Simulation summary

pristine NiSi(010) in the Pnma setting with b as the smallest lattice parameter, O atom (in O3Ru; bonded to Ru, and to Si of the surface) of reacted RuO4 (split into O3Ru (on Ni and Si) and O (on Si)), 0.89 nm⁻² coverage by r2SCAN ΔSCF on r2SCAN+rVV10 geometries (remark: its lab check passed, but had no case like this; the thin slab distorts; the surface is metastable, as it has a lower form; other products may be lower) -> O 1s core-level binding energy (CLBE, Fermi-level reference, aligned to one measured peak) 529.10 eV
C15 Ni2Zr, cell and coordinates from the r²SCAN meta-GGA by r2SCAN+SOC (remark: the lattice has imaginary phonons at 295 K in one or more functionals) -> ρ₀ × λ, isotropic constant electron mean free path 10.9 ×10⁻¹⁶ Ω m²
antipolar Pbca-ZrO2 with 3.12% of the host cations replaced by calcium and 1.56% of the oxygen sites left vacant to compensate, Zr31CaO63 SQS supercell, one configuration, matched to the polar phase's (001) plane at -3% biaxial strain, own lowest-energy orientation by r2SCAN (remark: not checked against measurements) -> energy above the polar Pca2_1 film -78.8 meV per formula unit
transition state of the gas-phase reaction HfCp2Cl2 + SiH3NHSiH3 → Hf(N(SiH3)2)CpCl2 + CpH, singlet path; second reactant: a molecular model of an imide bridge; surface modeled: silicon nitride by ωB97X-D3(BJ) -> bond-breaking Hf···C distance 2.65 Å, order of the breaking hafnium-carbon bond from Mayer analysis 0.64, bond-breaking H···N distance 1.43 Å, order of the breaking hydrogen-nitrogen bond from Mayer analysis 0.25, interatomic distance R(Hf-N) of the incipient bond 2.18 Å, Mayer's bond order for the nascent hafnium-nitrogen bond 0.67
Cu (No. 225), freestanding 0.76-nm-thick (110)-oriented thin film, 6 atomic layers thick, top surface covered by an ordered nitrogen overlayer at 5.5 atoms nm⁻² by r2SCAN (remark: this method missed its lab check on elements' work functions; the adsorbed layer is unstable against desorbing as molecules) -> average work function of the top and bottom surfaces 4.55 eV
amorphous HfO2 surface bearing 6.7 OH groups per nm², reaction Mo(C6H6)2 → Mo(C6H6)* + C6H6, simulation cell cross-section 1.19 nm² by optB88-vdW//r2SCAN+rVV10 (remark: r2SCAN+rVV10 missed its lab check on barriers; a lower path may exist; one patch of a glass that a learned potential made; the saddle covers only part of the step; the saddle may be that of another motion) -> Ea from the adsorbed state 1.61 eV
initially bare W(110), then modified (added Cl: 1.2 per nm²), recoil ejection of Cl from the surface, kick along the outward normal to the Cl atom, which has 3 Cl-W bonds to the surface and is outermost, 0.85 nm² cell at 0 K by r2SCAN+rVV10 on r2SCAN geometries (remark: the same calculation in r2SCAN missed its lab check on differences between elements' cohesive energies) -> energy cost of removing a neutral chlorine atom with all atomic positions fixed 4.43 eV
an isolated pair of neutral N and Bi atoms, lowest electronic state found, the interaction energy over the bare nuclei's repulsion by scalar-relativistic r2SCAN (remark: not checked against measurements; lacks spin-orbit coupling, which matters here) -> Coulomb screening factor for atoms 0.8 Å apart 0.0185, Coulomb screening factor for atoms 0.9 Å apart 0.0131, Coulomb screening factor for atoms 1 Å apart 0.00927, Coulomb screening factor for atoms 1.1 Å apart 0.00639, Coulomb screening factor for atoms 1.2 Å apart 0.00416, Coulomb screening factor for atoms 1.3 Å apart 0.00253
Si2Ti (No. 70), N hopping between interstitial positions, rate-limiting transition state for 3D diffusion, N with 2 Si and 2 Ti neighbors by r2SCAN (remark: rough, from a coarse k-mesh) -> V_rel 7.6 Å3
zinc-blende BN, As_B, +1 charge state with 1 unpaired e⁻ by r2SCAN -> distance of the arsenic atom from its nominal lattice position 0.20 Å
4H-SiC (P63mc), Mg on Si's site next to interstitial C, 4H polytype, charge -2, Cs symmetry, local vibrational mode: the 3rd highest of 3, in a phonon gap by r2SCAN -> fraction of the mode's kinetic energy on a Si atom 1.85 Å from the defect's C atom 0.17, proportion of the vibrational mode's kinetic energy localised on one carbon atom 1.33 Å from the defect's carbon 0.16, mode kinetic energy fraction on the defect C 0.16, fraction of the mode's kinetic energy on a nearby Si atom 0.11, fraction of the mode's kinetic energy on a Si atom 1.77 Å from the defect's C atom 0.10, fraction of the mode's kinetic energy on a Mg atom 2.17 Å from the defect's C atom 0.03
otherwise clean Si(001)-2×1 with one P atom in the nearest top site of the same kind that isn't bonded to the site, reaction SiH2Cl* → SiH2* + Cl* (decomposition of an adsorbed fragment; the group's Cl moves to a surface Si atom that is three or more bonds from its site, and its Si atom bonds to a surface Si atom that is two bonds from its site) at the two atoms of one dimer (Si-SiH2Cl and Si-Cl), periodic surface cell, 2.36 nm² by HSE06-D3(BJ)//r2SCAN+rVV10 (remark: r2SCAN+rVV10 missed its lab check on barriers; a state with two lone dangling bonds may have a lower, spin-polarized form; its electronic state is in doubt) -> ΔE‡_rev 1.16 eV
an extra Ga atom in amorphous AlN, mean over cells' lowest sites by PBEsol on r2SCAN geometries (remark: not checked against measurements; a learned potential made the glass; charge or spin leaves the guest in some cells) -> E(0/+) - E_VBM 1.99 eV
Mg3Pd (No. 194), cell and coordinates from the r²SCAN meta-GGA by LAK -> ballistic-limit conductance per cross-sectional area, current crossing the (0001) plane 0.812 ×10¹⁵ S/m², ballistic-limit conductance per cross-sectional area, current crossing the (10-10) plane 0.752 ×10¹⁵ S/m², ballistic-limit conductance per cross-sectional area, current crossing the (11-20) plane 0.731 ×10¹⁵ S/m², ballistic-limit conductance per cross-sectional area, current crossing the (10-11) plane 0.789 ×10¹⁵ S/m²
P substituting for one Ti atom at a depth of 1.1 Å in Si/Ti-terminated Ti5Si3(0001), relaxed P position: off-site by rev-vdW-DF2 (remark: this method missed its lab check on pure metals; not fully relaxed) -> substitution energy of P for Ti (P referenced to gas-phase PH3 minus 3/2 H2, Ti to solid Ti) 1.40 eV, seg. energy (ref. like site at depth 3.8 Å, negative favors this site) -0.17 eV
In-Ga-O in the amorphous phase (In:Ga at. ratio 3:1), O atom (neighbours Ga at 1.81 Å (which has 4 O), In at 2.06 Å (5 O), In at 2.37 Å (6 O); 2.35 Å from the defect) at interstitial H (charge -1; as H on metal; nearest metals In at 1.8 Å, In at 2.0 Å, Ga at 2.8 Å, In at 3.0 Å and Ga at 3.1 Å) by r2SCAN (remark: not checked against measurements; a learned potential made the glass; usually not the lowest form at this charge; without the cell's charged background, about 0.2 eV higher per unit of positive charge; with the core hole its sign may differ) -> O 1s binding energy shift in the initial-state approximation, relative to the O mean in the pristine film -0.59 eV, change in the atom's initial-state O 1s binding energy on introducing the defect -0.40 eV